We ran r2SCAN ΔSCF on Be on In's site next to S on P's site in zinc-blende InP [F-43m] (charge 0, atom: Be with 3 P at 2.22 Å and 1 S at 2.36 Å, part of the defect) (remark: such values missed their lab check, which had only other elements; one k-point can split like atoms by about 0.3 eV; functionals differ on Be's initial-state shifts) and found that its initial-state part of the Be 1s shift (relative to Be on In's site at charge -1) is 0.58 eV and its final-state (screening) part of the Be 1s shift (relative to Be on In's site at charge -1) is 0.19 eV.